First-principles data

an oxygen vacancy close to the interface between SiO2 and the polar faces of 4H-SiC (model 3) (5.2 Å into the amorphous SiO2 from interface 2, the C face, (000-1), of 4H-SiC against SiO2, at a site bonded to 2 Si) was studied in TASK (remark: one site in one model; not converged with the cell's size; the same calculation in HSE06 missed its lab check), where its (+2/0) charge transition level above the VBM of 4H-SiC equals 0.26 eV.